Compound, Symmetry, Case, expt., Functional, Result
Ba4CuO5, Immm, -, -, DFT (r2SCAN), density 6.14 g/cc; energy above the lowest-energy combination of other phases 2 meV/atom; cohesive energy per atom 5.04 eV/atom
Cl2CuMg2O2, I4/mmm, -, -, r2SCAN+rVV10, maximum local magnetic moment 0.50 μB; saturation magnetization 0.00 T; magnetic energy difference ΔE = E_other − E_FM (lowest-energy other order) -89 meV per magnetic atom
Ni2O3Pd, P-3m1, -, -, r2SCAN+U, total magnetic moment per atom 0.00 Bohr magnetons per atom
Ir2Mg5Pt, I4_1/amd, -, -, DFT (LDA), 58.4 nm reflectivity calculated with time-dependent DFT 4.9 %; 30.4 nm reflectivity calculated with time-dependent DFT 0.39 %; TD-DFT optical penetration depth δ_p at λ = 58.4 nm 15.0 nm; TD-DFT optical penetration depth δ_p at λ = 30.4 nm 23.6 nm
BaO4SiSr, Cmc2_1, -, -, hybrid DFT (HSE06), computed minimum direct energy gap 5.85 eV
Na2MgSiO4, Pc, -, -, DFT (r2SCAN), density 2.68 g/cc; energy above the lowest-energy combination of other phases -9 meV/atom; cohesive energy per atom 5.16 eV/atom
H6KMnNb, C2/c, -, -, DFT (r2SCAN), formation energy from the elements -0.12 eV/atom
FeO4Ta, I4_1md, "double counting: following, kelvin: 600", -, PBEsol+DMFT at 600 K, "proportion of states on the magnetic ions at the poorer edge of the DMFT band gap, defined as 0 if the gap is absent or set by a broad band 7 %"
FeNbO4, I4_1md, -, -, r2SCAN+rVV10, density 5.35 g/cc; energy above the lowest-energy combination of other phases 31 meV/atom; cohesive energy per atom 6.25 eV/atom
O2Ti, P6_222, -, O2Ti (phase not stated): formation enthalpy -939.7 kJ/mol (298.15 K), DFT (PBE), formation energy from the elements -3.02 eV/atom
double perovskite Ba2MgWO6, Fm-3m, -, -, DFT (PBE), total magnetic moment per atom 0.00 Bohr magnetons per atom
HfLuN, P3m1, -, -, DFT (r2SCAN), formation energy from the elements -1.31 eV/atom
K2Cu3SiF12, Pn-3m, -, -, r2SCAN+rVV10, magnetic energy difference ΔE = E_other − E_FM (lowest-energy other order) -96 meV per magnetic atom
Ba2LuNbO6, I4/m, -, -, DFT (r2SCAN), volume per atom 14.7 A^3/atom
LaRhTe, F-43m, -, -, DFT (r2SCAN), density 8.01 g/cc; cohesive energy per atom 5.15 eV/atom
TiSiO4, I-4, -, -, hybrid DFT (HSE06), computed E_gap 5.92 eV
Ag2S, P4/nmm, -, Ag2S (acanthite/argentite): density 7.248 g/cm³, r2SCAN+D4, density 6.30 g/cc
B2K2O13S3, C2, -, -, hybrid DFT (HSE06), computed E_gap 7.75 eV
antifluorite Mg2Ge, Fm-3m, -, "formation enthalpy -115 kJ/mol (CaF2 type (C1), 298 K)", DFT (r2SCAN), formation energy from the elements -0.36 eV/atom
O3Rb3Rh, Cmcm, -, -, DFT (r2SCAN), volume per atom 22.1 A^3/atom
LiPt, P-6m2, -, -, DFT (PBE), total magnetic moment per atom 0.00 Bohr magnetons per atom
AgAuBr2, C2/m, -, -, hybrid DFT (HSE06), computed minimum direct energy gap 2.94 eV
BiCuRaS3, P4/nmm, -, -, hybrid DFT (HSE06), computed minimum direct energy gap 0.65 eV
F6InNi, P-1, element: Li, -, r2SCAN+U, mean potential for lithium intercalation 5.91 V; specific capacity Q at full Li insertion 91 mAh/g